Calculated properties

[PBE+D3] GaAl₂Sb₂As (Imm2, no. 44): theoretical energy band gap = 0.58 eV
[HSE06@PBE] SeS (P2), neutral O interstitial, 24-atom cell: theoretical largest eigenvalue gap in the neighborhood of the Fermi level = 1.498 eV, theoretical energy gap between occupied and unoccupied states = 1.498 eV
[AM05] Fe (I4/mmm, no. 139), cobalt at a substitutional site (CoFe), substitution level 1/32: DOS within ~0.4 eV of EF = 1.409 states/eV per atom, spin polarization P close to the Fermi level = 2.18 %, net magnetic moment of the simulation cell (spin only) = 1.675 μB, largest local magnetic moment (spin contribution) = 1.687 μB
[DFT (PBE)] Co (Fd-3m, no. 227), (001) surface plane, film thickness 6.0 Å: work function = 4.33 eV; vs experiment: Co (phase not stated): work function = 5 eV (typical literature value)
[DFT (PBE)] Tl₂WCl₆ (Fm-3m, no. 225), (111) surface plane, film thickness 5.8 Å: work function = 4.48 eV
[RPBE] HfCoNiSi2 (I-4m2), (100) surface, 3.7 Å film: DOS within ~0.2 eV of EF = 0.575 states/eV per atom
[r2SCAN+rVV10] PbCdTe₂ (R-3m, no. 166), (11-20) surface plane, film thickness 4.5 Å: valence band maximum below the vacuum level = 5.16 eV
[DFT (PBEsol)] CdAl (R-3m, no. 166), (10-10) surface plane, film thickness 5.1 Å (remark: doubtful): DOS within ~0.2 eV of EF = 0.273 states/eV per atom
[DFT (PBEsol)] NbS₂, 2D form (remark: doubtful: the average over energy may be far from the value at the Fermi level itself, and can even change the other way): DOS within ~0.4 eV of EF = 0.661 states/eV per atom
[PBE+D3(BJ)] stishovite (SiO2) (P42/mnm), (110) surface, 6.0 Å film: valence band maximum below the vacuum level = 8.13 eV; vs experiment: SiO2 (amorphous): ionisation energy = 9.4 eV
[HSE06@PBE] ZrGeO₄ (I4₁/a, no. 88): theoretical energy band gap = 5.98 eV
[hybrid DFT (HSE06)] BaAsBr (Cc) (remark: doubtful: the cells may differ in a second way, such as a distortion that only some of them made, so their differences needn't come from the stated change): theoretical energy band gap = 0.72 eV